With r2SCAN+rVV10, we obtain for the reaction O-H* + GaMe3 → O-GaMe2* + CH4 (GaMe3 = trimethylgallium) at a full inhibitor layer of butanethiol (bound by BuSH + OH* → C4H9S* + H2O; 3.3 per nm²) on OH-terminated amorphous HfO2 (6.7 OH nm⁻²) (A = 1.19 nm² per cell) (remark: one patch of a glass that a learned potential made) a q_Bader of the reacting H atom at the transition state of 0.48 e, a q_Bader of the reacting Ga atom at the transition state of 1.45 e and a q_Bader of the reacting C atom at the transition state of -0.48 e.
With rev-vdW-DF2//r2SCAN+rVV10, we obtain for an inhibitor layer of (dimethylamino)dimethyl(3,3,3-trifluoropropyl)silane (bound by SiMe2(C2H4CF3)(NMe2) → SiC7H15NF3* + ½ H2) on bare TiN(100) slab (A = 1.78 nm² per cell) (remark: r2SCAN+rVV10 missed its lab check on layers' densities and losses; this layer may not form) a mean reaction energy of the molecules added between 0 and 0.6 per nm² of -0.78 eV.
With transition-state theory on rev-vdW-DF2//r2SCAN+rVV10, we obtain for the reaction [C4H9S]* + HfCp(NMe2)3 → NMe2* + [C4H9S]Hf(C5H5)(NMe2)2 (HfCp(NMe2)3 = (cyclopentadienyl)tris(dimethylamido)hafnium) at a full inhibitor layer of butanethiol (bound by BuSH → C4H9S* + ½ H2; 6.1 per nm²), less one molecule per cell, on clean W(110) surface (10 Pa gas pressure, 1.48 nm² cell) (remark: not checked against measurements; from a constrained structure, not a true saddle; the reference layer relaxed to a lower form; with estimated vibrations) a log10 of the first-order rate constant for reaction of the adsorbed species, in s⁻¹, at 250 °C of -68.0.
Calculations on the reaction Ru(tmm)(CO)3 → Ru(tmm)(CO)2* + CO (Ru(tmm)(CO)3 = tricarbonyl(trimethylenemethane)ruthenium) at a full inhibitor layer of octylphosphonic acid (bound by OctPO3H2 + OH* → PC8H18O3* + H2O; 4.1 per nm²), less one molecule per cell, on amorphous SiO2 with 4.1 OH per nm² (1.45 nm² cell) with optB88-vdW//r2SCAN+rVV10 (remark: not checked against measurements; one patch of a glass that a learned potential made; the reference layer relaxed to a lower form; the slab has a lower form) yield a final-state energy with products adsorbed, relative to reactants at infinite separation of 1.45 eV.
With optB88-vdW//r2SCAN+rVV10, we obtain for the reaction Cu(dmap)2 → C10H23CuN2O2* + H* (by C-H scission; Cu(dmap)2 = bis(1-dimethylamino-2-propoxo)copper) on bare Ru(0001) (1.57 nm² cell) (remark: r2SCAN+rVV10 missed its lab check on barriers; other bonds change too) a transition-state energy relative to the separated reactants of -3.30 eV.